Q: What does HSE06 give for a (100) film of FePt8 (about 8 Å thick ({110} on the underlying cubic axes), with Ag for the outermost Pt)?
A: The workfunction is 4.09 eV.

Task: estimate the MS1 result for a (100) film of MgLaY (thickness of about 8 Å, with substitution of the outermost Mg by Zn).
Answer: density of states N(E) averaged over approximately E_F ± 0.2 eV 1.443 states/eV per atom

Task: estimate the r2SCAN+rVV10 result for P substituting for S (next to 1 Li) in K2Li2ThS4 (space group C2/m) (1 in 16).
Answer: total spin moment m_s of the cell 1 μB and largest atomic spin magnetic moment 0.496 μB

Q: What does HSE06 give for Sr3Mn2NiO9 (space group P-3m1)?
A: The total magnetic moment per atom is 0.41 μB per atom.

Q: What does HSE06 give for the (11-20) surface plane of BaPtTeO6 (space group P312) (10.5 Å thin film)?
A: The mean nearest-neighbour distance is 1.984 Å, the film thickness (nucleus to nucleus) is 9.887 Å and the minimum distance between any two atoms is 1.794 Å.

Task: estimate the r2SCAN result for neutral Se_Cl in Ni3Se4O10Cl2 (space group C2/m) (calculated in a cell of 38 atoms) (remark: not the ground state).
Answer: total spin moment m_s of the cell 11 μB and largest atomic spin magnetic moment 1.677 μB

Task: estimate the MACE-MPA-0 (machine-learned potential) result for neutral Se_i in KBiSSe (space group R3m) (28-atom cell, μ_i = μ_i(pure element)).
Answer: ΔE_f 1.32 eV

Task: estimate the PBEsol result for neutral V_Ir (next to 2 Mg and 10 Zn) in Mg2Ir3Zn6 (space group C2/m) (33-atom cell, μ_i = μ_i(pure element)).
Answer: ΔE_f 1.25 eV

Task: estimate the PBEsol result for SrCuZn (space group P-62m).
Answer: volume per atom 21.4 Å3/atom

Task: estimate the r2SCAN result for La9ScSn2 (space group P4/mmm).
Answer: density of states N(E) averaged over approximately E_F ± 0.4 eV 1.282 states/eV per atom

Q: What does HSE06 give for Ti_Zr (14-fold site) in Zr3AlN (space group Cmcm) (1 out of 18)?
A: The energy of substitution is 0.44 eV.

Task: estimate the BLYP result for the (10-10) surface plane of Ca3NiAl3Si2 (space group P-62m) (11.8 Å thin film) (remark: doubtful: it includes the strain energy of another functional's geometry).
Answer: E_surf 0.81 J m⁻²